Simulation summary

1. Ga4 Mn8 Ta3 Ti1 (Pm3̄m), lattice parameters set to Ta₃TiMn₈Al₄ values: r2SCAN (remark: doubtful: a control may not isolate what it is meant to, or may not be quite as described) electronic density of states near the Fermi level (within about 0.4 eV) 0.631 states/eV per atom, spin polarization near the Fermi level 6.43 %, maximum site-projected spin moment 2.795 μ_B
2. In1 V5 (Cmmm): HISS+SOC electronic density of states near the Fermi level (within about 0.2 eV) 0.469 states/eV per atom